Computed values

Al (aluminum) (Fm-3m, no. 225), Al-site Co at the energy barrier top for 1/6[11-2] shear on (111) by r2SCAN => distance from Co to its nearest atom (on the site nearest the fault plane) 2.569 Å, distance from Co to its nearest atom (far from the fault) 2.716 Å, relaxation volume (far from the fault) -10.6 Å³
polar Pca2₁ ZrO₂ containing Cr on 6.25% of cation sites together with compensating O-site vacancies on 1.56% of O sites, no applied stress, one quasirandom Zr₃₀Cr₂O₆₃ supercell, single-domain homogeneous reversal by way of the T phase (P4_2/nmc) by PBEsol (remark: the same calculation in r2SCAN+rVV10 missed its lab check; real films switch at far lower fields) => intrinsic coercive field from the path's steepest slope (forward) 15.6 MV/cm, intrinsic coercive field from the path's steepest slope (backward) 10.7 MV/cm
polar orthorhombic (Pca21) ZrO2 with Mg on 3.12% of the cation sites and compensating vacancies on 1.56% of the O sites, (001) film at +1% biaxial strain, one quasi-random Zr31MgO63 cell, lowest unconstrained path found for polarization reversal in 32 formula units by r2SCAN (remark: not checked against measurements; the path passes a structure below both polar states; its saddle is one of uniform reversal) => switching barrier 22.3 meV per formula unit
solid W(C20H30Si)H2 (C20H30Si has SMILES Cc1c(C)c(C)[c-]([Si](C)(C)[c-]2c(C)c(C)c(C)c2C)c1C), crystalline molecular solid, P-1 symmetry, primitive-cell Z = 4 by r2SCAN-D4//rev-vdW-DF2 (remark: the same calculation in rev-vdW-DF2 missed its lab check on differences between like compounds) => static sublimation energy (no vibrations) 117.4 kJ/mol, sublimation enthalpy at 298 K (estimated as the static energy minus 2RT) 112.4 kJ/mol, D4 dispersion part of the static sublimation energy 82.2 kJ/mol
one Bi atom on free-standing pristine monolayer 1H-WS2, where it lands by r2SCAN+rVV10 (remark: this method missed its lab check) => distance from the sheet's mid-plane 4.69 Å
wurtzite zinc oxide (P6₃mc, no. 186), Zn-site Mn, charge +2, spin 3/2, about Cs symmetry, nucleus: Zn with 4 O at 1.93 to 2.15 Å, 3.27 Å from the atom with the most spin by HSE06 => quadrupole coupling eQVzz/h of ⁶⁷Zn 31.4 MHz, field-gradient asymmetry η 0.08, net spin on the atom (in its Voronoi cell) 0.002 electrons, net s spin on the atom (in its PAW sphere) 0.001 electrons, net p spin on the atom (in its PAW sphere) 0.001 electrons, net d spin on the atom (in its PAW sphere) -0.001 electrons
SiMe3(OMe) adsorbed on bare Si(100), with buckled dimers (p(2×2)), coverage 0.85 per nm², intact by r2SCAN+rVV10 (remark: at best metastable, as a reacted form is lower in r2SCAN+rVV10) => shortest bond from adsorbate O to surface Si 1.86 Å, largest change in Si-O bond length on adsorption 0.111 Å, largest change in C-O bond length on adsorption 0.057 Å, largest change in Si-C bond length on adsorption -0.020 Å
SiClOC(CH₃)(CHC(CH₃)(O))* → acac* + SiCl* on the Ru/Si-terminated (110) surface of CsCl-type RuSi, acac: acetylacetonate by harmonic transition-state theory on optB88-vdW//rev-vdW-DF2 (remark: the same calculation in rev-vdW-DF2 missed its lab check on barriers; no saddle was found on the path) => log10 of the forward rate constant in s⁻¹ (200 °C) 6.5, log10 of the forward rate constant in s⁻¹ (300 °C) 7.8, log10 of the forward rate constant in s⁻¹ (400 °C) 8.8, log10 of the backward rate constant in s⁻¹ (300 °C, per site at unit coverages) 11.9
anion dissociation (TaF₃Cl₂⁻ → TaF₃Cl + Cl⁻, gas phase) by ωB97M-V//ωB97X-D3(BJ) (remark: not checked against measurements) => dissociation energy at 0 K 2.58 eV
an interstitial N2 molecule in amorphous In-Ga-Zn oxide (In:Ga:Zn = 2:3:1), charge 0, as an N2 molecule, with N bonded to no metal, and N bonded to no metal by r2SCAN (remark: a learned potential made the glass) => N-N bond length 1.096 Å, highest harmonic wavenumber of the defect's atoms, with the host held 2374 cm-1, mean Bader charge of that N -0.04 e
zinc-blende SiGe (F-43m), vacancy of Si next to interstitial H, an ordered alloy, charge -1, C3v symmetry, local vibrational mode: the highest of 2, mainly a stretch of Ge-H by HSE06 at r2SCAN's lattice (remark: the ground state's spin is unsure; another spin is lower in r2SCAN) => harmonic wavenumber (64-site cell, one k-point) 2001 cm-1
sinoite (disilicon dinitride oxide), defect pair of an O antisite on the N site and a vacancy on the N sublattice, charge 0, atom: Si with 1 O at 1.66 Å, 1 N at 1.80 Å and 2 Si at 2.30 to 2.47 Å, 1.1 Å from the defect by r2SCAN ΔSCF (remark: such values missed their lab check; the frozen core may make Si's shifts 10 to 20% too large) => core-level Si 2p binding-energy shift (relative to the perfect crystal) -0.96 eV, initial-state part of the Si 2p shift (relative to the perfect crystal) -0.35 eV, final-state (screening) part of the Si 2p shift (relative to the perfect crystal) -0.61 eV
amorphous In-Ga-Zn oxide (In:Ga:Zn = 4:2:3), O atom (bonded to 1 In, 1 Ga and 1 Zn; 2.97 Å from the defect) at interstitial H (charge -1; as H on metal; nearest metals In at 1.9 Å, In at 2.1 Å, In at 3.0 Å, Zn at 3.3 Å and Ga at 3.6 Å) by LAK on r2SCAN geometries (remark: such values missed their lab check; a learned potential made the glass; usually not the lowest form at this charge; the sign means little, as η is near 1) => quadrupole coupling C_Q of ¹⁷O 4.35 MHz
CHC(O)O adsorbed on Ru(10-15) by rev-vdW-DF2 => shortest bond from adsorbate C to surface Ru 2.05 Å, shortest bond from adsorbate O to surface Ru 2.04 Å, C-H bond length within the adsorbate 1.11 Å, C-C bond length within the adsorbate 1.44 Å, longest C-O bond length within the adsorbate 1.35 Å
HfZrO4 (P21), interstitial Cu, an ordered alloy by r2SCAN with HSE06 band edges (remark: a lower state may be missing; the carriers may be the host's own) => zero phonon line (electron capture at charge +2) 3.64 eV, relaxation energy (electron capture at charge +2) 1.00 eV, mean phonon energy (electron capture at charge +2) 64 meV, lower bound on the Huang Rhys factor (electron capture at charge +2) 15.7, classical barrier to nonradiative capture (electron capture at charge +2) 1.74 eV, emission width at 300 K (electron capture at charge +2) 0.65 eV
Ta (Im-3m), randomly placed Al atoms on Ta sites, 6.0 per 100 lattice sites by PBEsol => root-mean-square displacement of the atoms from their lattice sites 0.04 Å, largest principal strain against the perfect crystal at equal volume (in any cell, uncertain by up to 2 points) 0.5 %
a-SiO₂ with a surface OH coverage of 4.1 per nm², reaction [C5H9O2]* + Mo(CO)6 → [C5H9O2]Mo(CO)5* + CO at a full inhibitor layer of pivalic acid (bound by tBuCOOH + OH* → C5H9O2* + H2O; 2.8 per nm²), less one molecule per cell,, supercell area 1.45 nm², p_gas = 10 Pa by transition-state theory on r2SCAN+rVV10 (remark: not checked against measurements; an unconfirmed saddle; one patch of a glass that a learned potential made; the slab has a lower form; with estimated vibrations) => Arrhenius activation energy of the reaction from the adsorbed state (250 °C) 1.31 eV, log10 of the prefactor of the reaction from the adsorbed state in s⁻¹ (250 °C) 12.7, log10 of the rate constant of the reaction from the adsorbed state in s⁻¹ (250 °C) 0.1, log10 of the reverse rate constant in s⁻¹ (250 °C) 8.9, log10 of the reaction probability per collision (250 °C) -11.0
polar orthorhombic (Pca21) Hf0.5Zr0.5O2 with Ti on 6.25% of the cation sites, (001) film at -1% biaxial strain, one quasi-random Hf15Zr15Ti2O64 cell, single domain, axis 1 the long one and 3 along the polarization as counted from fluorite by r2SCAN+rVV10 (remark: not checked against measurements) => elastic constant C11 413 GPa, elastic constant C22 403 GPa, elastic constant C33 401 GPa, elastic constant C23 136 GPa, elastic constant C13 119 GPa, elastic constant C12 168 GPa
a C dangling bond (backed by three C, a C on a Si site of the top layer) near the interface of SiO2 on the polar faces of 4H-SiC (model 4), 0.9 Å into the 4H-SiC from interface 1, the Si face, (0001), of 4H-SiC against SiO2, total charge 0, reaction: C-H + H2O → C-OH + H2 by r2SCAN+rVV10 + transition-state theory with a kT/h prefactor (remark: one path at one site in one model; not checked against measurements) => log10 of the zero-point-corrected forward rate per second (at 125 °C) -43.5, log10 of the zero-point-corrected forward rate per second (at 400 °C) -20.2
AlN(0001), with three F for every four top Al atoms, Cl atom (bonded to Al of the surface) of reacted AlCl3 (split into AlCl2 (on Al and F) and Cl (on Al)), coverage 1.00 per nm² by PBEsol ΔSCF on r2SCAN+rVV10 geometries (remark: not checked against measurements; the slab has an unscreened polarization field; other products may be lower) => core-level Cl 2p3/2 binding-energy shift (relative to Cl bonded to Al in gaseous AlCl3) -1.86 eV
pair of neutral Al atoms in vacuum, lowest-energy state found, ratio of the interatomic potential to the unscreened nuclear repulsion by scalar-relativistic r2SCAN (remark: not checked against measurements) => screening function (1.4 Å apart) 0.00718, screening function (1.5 Å apart) 0.00531, screening function (1.6 Å apart) 0.00371, screening function (1.8 Å apart) 0.00123, screening function (2 Å apart) -0.000345, screening function (2.2 Å apart) -0.00123
H_i in a-InGaZnO₄, q = -1, H–Ga = 1.59 Å, H–Zn = 1.83 Å, nearest O at 2.43 Å from H by r2SCAN (remark: a learned potential made the glass; this method's wavenumbers just missed their lab check) => highest harmonic wavenumber of H 1834 cm-1, Bader charge of H -0.42 e
reaction CH₃CHF₂(g) + e⁻ → CHF₂CH₂⁻(g, weakly bound fragment complex) + H(g), parent molecule: 1,1-difluoroethane by CCSD(T)//ωB97X-D3(BJ) (remark: not checked against measurements) => thermochemical threshold energy at 0 K 2.51 eV
gaseous MoCpMe(CO)⁻, doublet, anion of: carbonyl(cyclopentadienyl)(methyl)molybdenum by ωB97M-V//ωB97X-D3(BJ) => electronic energy of the quartet relative to the doublet 0.31 eV
the reaction CH4* → CH3* + H* on Co/Si-terminated CoSi(100) by RPBE//rev-vdW-DF2 (remark: the reactant is unbound in this method, so this means little) => activation barrier from the adsorbed reactant 0.81 eV
Ruddlesden-Popper-type Ba₂SnO₄, fully relaxed by LDA (remark: not checked against measurements) => energy relative to 1 perovskite BaSnO3 + 1 rock-salt BaO -460.3 meV per formula unit
hexagonal boron nitride, F interstitial by DD-RSH-CAM (remark: a lower state may be missing; a further charge may be stable; this method missed its lab check) => highest stable charge 1 e, lowest stable charge -1 e
periodic bulk crystal of CdF₂ (Fm-3m), etch reaction CdF2(s) + CH4(g) → CdF(CH3)(g) + HF(g) by r2SCAN+rVV10 => overall reaction energy per atom removed 3.78 eV
SbF + F⁺ + 2e⁻ channel in the electron ionization of gas-phase SbF₂ by ωB97M-V//ωB97X-D3(BJ) (remark: not checked against measurements) => thermochemical threshold energy at 0 K 21.93 eV
CH₃CH₂CH₂ adsorbate on the Co/Si-terminated CoSi₂(110) facet by r2SCAN+rVV10//rev-vdW-DF2 (remark: the same calculation in rev-vdW-DF2 missed its lab check) => formation energy (against CH4(g) and H2(g)) 1.40 eV
neutral complex [AuCl(H₂O)] in water, geometry: linear, multiplicity: 1 by ωB97M-V/SMD//B3LYP-D4 with 12 explicit outer waters => total intrinsic atomic orbital charge on the outer waters 0.12 e
the reaction Ti(CH3)* + H* → Ti* + CH4* on Si-terminated TiSi(210) (axes b < c < a) by RPBE//rev-vdW-DF2 (remark: this method puts whole depositions too far uphill) => reaction energy (each species adsorbed separately) 0.08 eV